Formula, Symmetry, System, Functional, Remark, Result
Co₂HfBSi, "I4mm, tetragonal", -, r2SCAN meta-GGA, -, density of states within about 0.4 eV of the Fermi level 0.429 states/eV per atom
Fe2PtPdNi2, P4/mmm, -, HSE06 hybrid DFT, "doubtful: the cells may be in different spin or electronic states, so their differences needn't come from the stated change", net moment 1.53 μB per atom
PtSe, P42/m, "neutral Pt vacancy (site 2 of 3), 32-atom cell, Pt-rich", SevenNet-l3i5 (machine-learned potential), -, defect formation energy 0.61 eV
Hg₃BeS₄, "Cm, monoclinic", "neutral S vacancy (site 4 of 4), simulation box of 32 atoms", r2SCAN meta-GGA, -, largest shift of a host atom 0.689 Å
Ru₃Zr₂Hf, "P-3m1, trigonal", "(10-10) surface plane, film thickness 3.9 Å", HSE06 hybrid DFT, -, density of states within about 0.2 eV of the Fermi level 0.650 states/eV per atom
Pd₅VAs, "P4/mmm, tetragonal", -, r2SCAN meta-GGA, -, density of states within about 0.4 eV of the Fermi level 0.511 states/eV per atom; spin polarisation near the Fermi level 56.92 %; largest spin moment on one atom 2.079 μB
RbCa2Cl5, Immm, -, HSE12, -, calculated band gap 6.56 eV
AlPt₂Y, "R-3m, rhombohedral", "(11-20) surface plane, film thickness 8.7 Å", HSE06 hybrid DFT, -, work function 4.26 eV
K2FeO6I, Fm-3m, "neutral Fe-on-I antisite, 40-atom cell", r2SCAN+rVV10, not the ground state, calculated widest gap near the Fermi level 0.215 eV; calculated gap between filled and empty levels 0.000 eV
Rh₃CoSb₈, "P1, triclinic", -, DFT (PBEsol), -, volume 21.1 Å³ per atom
TaZr₄Hf₃N₈, "R-3m, rhombohedral", "substitutional Sc on the Zr site (site 1 of 2), substituted fraction x = 1/8", HSE06 hybrid DFT, -, density of states within about 0.4 eV of the Fermi level 0.269 states/eV per atom
Ga₄RhIr₂, "I4/mmm, tetragonal", "neutral Ga-on-Rh antisite, simulation box of 28 atoms", r2SCAN+SOC, -, density of states within about 0.4 eV of the Fermi level 0.384 states/eV per atom
FePt4, I4/m, -, DFT (PBEsol), -, density of states within about 0.2 eV of the Fermi level 1.297 states/eV per atom; spin polarisation near the Fermi level -12.66 %; largest spin moment on one atom 3.100 μB
HfVSnS6, Cm, "sheet, 1 layer", HSEsol, -, largest spin moment on one atom 1.095 μB
AlGa₇P₇As, "Cm, monoclinic", "neutral P vacancy (site 5 of 7), simulation box of 32 atoms", r2SCAN meta-GGA, -, mean outward shift of the defect site's first shell of neighbours -0.120 Å; largest shift of a host atom 0.468 Å
Bi₅PtSr₈, "I-4, tetragonal", "neutral Pt interstitial, simulation box of 28 atoms", r2SCAN meta-GGA, -, largest shift of a host atom 0.402 Å